At the MS0 level, rhombohedral LiScPb₂O₆ [R3] (uniaxial strain ε = -0.8% along [112̄0]) shows a calculated minimum direct energy gap of 1.409 eV.